## C12H14MoO3Si (P-1)
r2SCAN+rVV10 results
mean Bader basin volume V_Bader of Mo: 14.6 Å^3
mean Bader basin volume V_Bader of H: 6.7 Å^3
mean Bader basin volume V_Bader of Si: 4.5 Å^3
mean Bader basin volume V_Bader of C: 12.0 Å^3
mean Bader basin volume V_Bader of O: 20.0 Å^3

## B19 WIr (Pmma, orthorhombic)
r2SCAN results
mean Bader basin volume V_Bader of W: 13.0 Å^3
mean Bader basin volume V_Bader of Ir: 16.7 Å^3

## monoclinic Rb2Al2O(BO3)2 (P2_1/c, monoclinic)
r2SCAN results
mean Bader basin volume V_Bader of Rb: 26.6 Å^3
mean Bader basin volume V_Bader of Al: 3.5 Å^3
mean Bader basin volume V_Bader of B: 1.7 Å^3
mean Bader basin volume V_Bader of O: 18.3 Å^3

## YPt2Ga3 (C2/m)
r2SCAN results
mean Bader basin volume V_Bader of Y: 15.7 Å^3
mean Bader basin volume V_Bader of Pt: 24.4 Å^3
mean Bader basin volume V_Bader of Ga: 14.3 Å^3

## C2H6NO4RbS2 (P21/c)
r2SCAN+rVV10 results
mean Bader basin volume V_Bader of Rb: 26.5 Å^3
mean Bader basin volume V_Bader of C: 11.1 Å^3
mean Bader basin volume V_Bader of O: 18.2 Å^3
mean Bader basin volume V_Bader of N: 16.2 Å^3
mean Bader basin volume V_Bader of H: 5.9 Å^3
mean Bader basin volume V_Bader of S: 5.5 Å^3

## tetragonal Ba5Bi2OS (P4/mmm, tetragonal)
r2SCAN+rVV10 results
mean Bader basin volume V_Bader of Ba: 29.8 Å^3
mean Bader basin volume V_Bader of Bi: 59.0 Å^3
mean Bader basin volume V_Bader of O: 16.8 Å^3
mean Bader basin volume V_Bader of S: 47.9 Å^3

## trigonal ScZrPd2Zn2 (P-3m1, trigonal)
r2SCAN results
mean Bader basin volume V_Bader of Sc: 11.1 Å^3
mean Bader basin volume V_Bader of Zr: 14.8 Å^3
mean Bader basin volume V_Bader of Pd: 22.2 Å^3
mean Bader basin volume V_Bader of Zn: 15.4 Å^3

## orthorhombic La3Pt2Ag2Ge4 (Immm, orthorhombic)
r2SCAN results
mean Bader basin volume V_Bader of La: 22.1 Å^3
mean Bader basin volume V_Bader of Pt: 26.8 Å^3
mean Bader basin volume V_Bader of Ag: 20.0 Å^3
mean Bader basin volume V_Bader of Ge: 20.9 Å^3